Computed values

Compound, Method, Remark, Thermochemical threshold energy at 0 K [eV]
Hf(NCO)₂⁺ + NCO⁻ channel in the electron-impact ion-pair dissociation of gas-phase Hf(NCO)₃, PBE0-D3(BJ)//ωB97X-D3(BJ), not checked against measurements, 8.91
gas-phase dissociative electron attachment e⁻ + Hf(OMe)4(NHMe2) → Hf(OMe)3(NHMe2)⁻ + OCH3, ωB97M-V//ωB97X-D3(BJ), not checked against measurements, 5.22